First-principles data

formula	symmetry	case	theory	remark	result
As<sub>4</sub>In<sub>2</sub>Sr<sub>3</sub>	C2/m	(010) surface, 8.7 Å thick film	SevenNet-l3i5 (machine-learned potential)	-	specific surface energy 0.6 J/m2
MgHg3ZnTe5	R3m	(11-20) surface, 9.1 Å film	PBEsol	-	specific surface energy 0.2 J/m2
Br<sub>6</sub>Mg<sub>2</sub>Ni	C2/m	-	rVV10	doubtful	hole eff. mass (directional harmonic avg.) 1.066 m₀
Nb<sub>5</sub>Te<sub>4</sub>	I4/m	iodine dopant on a tellurium site (I<sub>Te</sub>), 1 in every 12 substituted	HSE06	doubtful: the cells may differ in a second way, such as a distortion that only some of them made, so their differences needn't come from the stated change	ΔE<sub>sub</sub> 1.1 eV
Ag<sub>3</sub>CuGe<sub>4</sub>P<sub>4</sub>S<sub>4</sub>	R3m	-	r²SCAN	-	density of electronic states g(E) within roughly 0.4 eV on either side of the Fermi level 0.096 states/eV per atom; ΔE<sub>mix</sub> vs. R3m CuGePS and R3m AgGePS 16.66 meV per atom
AlMgRu<sub>4</sub>Sc<sub>2</sub>	P4/mmm	neutral vacancy on the ruthenium sublattice (V<sub>Ru</sub>), 32 atoms/cell	HSE06	-	density of electronic states g(E) within roughly 0.4 eV on either side of the Fermi level 0.624 states/eV per atom
Ge<sub>2</sub>Si<sub>8</sub>TaW<sub>4</sub>	I4/mmm	-	PBEsol	-	density of electronic states g(E) within roughly 0.4 eV on either side of the Fermi level 0.192 states/eV per atom
CHfNZr	P3m1	tungsten dopant on a hafnium site (W<sub>Hf</sub>) (next to 6 C), 1 in every 8 substituted	r2SCAN+SOC	doubtful: it includes the strain energy of another functional's geometry	ΔE<sub>sub</sub> 1.8 eV